Simulation summary

## Ca2Au7Al12 (P-3)
r²SCAN results
Ca 3d projected DOS at the Fermi level (states/eV per Ca atom): 0.30
Au 5d projected DOS at the Fermi level (states/eV per Au atom): 0.072
Al 3p projected DOS at the Fermi level (states/eV per Al atom): 0.34

## MgRu2Si2 (I4/mmm, tetragonal)
r²SCAN results
Ru 4d projected DOS at the Fermi level (states/eV per Ru atom): 0.34
Si 3p projected DOS at the Fermi level (states/eV per Si atom): 0.092

## NaCl-type AmP
r²SCAN results
Am 6d projected DOS at the Fermi level (states/eV per Am atom): 0.37
Am 5f projected DOS at the Fermi level (states/eV per Am atom): 1.86
P 3p projected DOS at the Fermi level (states/eV per P atom): 0.25

## CaMgAgGe2 (I-4m2, tetragonal)
r²SCAN results
Ca 3d projected DOS at the Fermi level (states/eV per Ca atom): 0.15
Ag 4d projected DOS at the Fermi level (states/eV per Ag atom): 0.050
Ge 4s projected DOS at the Fermi level (states/eV per Ge atom): 0.023
Ge 4p projected DOS at the Fermi level (states/eV per Ge atom): 0.30

## Ca2Pd4AuSn3 (P-4m2, tetragonal)
r²SCAN results
Ca 3d projected DOS at the Fermi level (states/eV per Ca atom): 0.33
Pd 4d projected DOS at the Fermi level (states/eV per Pd atom): 0.29
Au 5d projected DOS at the Fermi level (states/eV per Au atom): 0.087
Sn 5s projected DOS at the Fermi level (states/eV per Sn atom): 0.049
Sn 5p projected DOS at the Fermi level (states/eV per Sn atom): 0.67

## i-MAX Y2Mo4Al3C3 (C2/c, monoclinic)
r²SCAN results
Y 4d projected DOS at the Fermi level (states/eV per Y atom): 0.52
Mo 4d projected DOS at the Fermi level (states/eV per Mo atom): 1.08
Al 3p projected DOS at the Fermi level (states/eV per Al atom): 0.22
C 2p projected DOS at the Fermi level (states/eV per C atom): 0.11

## BaPt2In2 (I4/mmm, tetragonal)
r²SCAN results
Ba 5d projected DOS at the Fermi level (states/eV per Ba atom): 0.33
Pt 5d projected DOS at the Fermi level (states/eV per Pt atom): 0.25
In 5s projected DOS at the Fermi level (states/eV per In atom): 0.10
In 5p projected DOS at the Fermi level (states/eV per In atom): 0.33

## V2SiC (P63/mmc, hexagonal)
r²SCAN results
V 3d projected DOS at the Fermi level (states/eV per V atom): 0.86
Si 3p projected DOS at the Fermi level (states/eV per Si atom): 0.13
C 2p projected DOS at the Fermi level (states/eV per C atom): 0.034